triclinic Cu₄CdZnP₁₆ (space group P1̄, no. 2) by r2SCAN+rVV10 → shear modulus 45 GPa, Young's modulus 115 GPa
SnICl (space group P3m1) by r2SCAN → shear modulus 5 GPa, Young's modulus 14 GPa
hexagonal ScCu₃Al₂ (space group P6₃/mmc, no. 194) by r2SCAN → shear modulus 68 GPa, Young's modulus 172 GPa
cubic TeO₂ (tellurium dioxide) (space group Fm3̄m, no. 225) by r2SCAN → shear modulus 75 GPa, Young's modulus 197 GPa; vs lab value: TeO2 (amorphous): Young's modulus = 50.7 GPa (298 K, ultrasonic); TeO2 (paratellurite, P41212): shear modulus = 20.4 GPa (298 K, isotropic average)
ScMg9N2 (space group R3m) by PBEsol → shear modulus 32 GPa, Young's modulus 81 GPa
rhombohedral LiSc₃Se₄ (space group R3̄m, no. 166) by r2SCAN → shear modulus 36 GPa, Young's modulus 90 GPa
monoclinic Be₄SnAs₁₁ (space group C2/m, no. 12) by r2SCAN → shear modulus 32 GPa, Young's modulus 76 GPa
triclinic In₃Ga₂Al₅Sb₈As₂ (space group P1, no. 1) by r2SCAN → shear modulus 31 GPa, Young's modulus 79 GPa
cubic Sc₂IrZn (space group Fm3̄m, no. 225) by PBEsol → shear modulus 48 GPa, Young's modulus 129 GPa
cubic YB₁₂ (yttrium dodecaboride) (space group Fm3̄m, no. 225) by r2SCAN → shear modulus 211 GPa, Young's modulus 482 GPa
tetragonal NaMg₇V₂O₉F (space group P4/mmm, no. 123) by r2SCAN → shear modulus 112 GPa, Young's modulus 269 GPa
orthorhombic BeAl₂TiO₆ (space group Pnma, no. 62) by r2SCAN → shear modulus 139 GPa, Young's modulus 347 GPa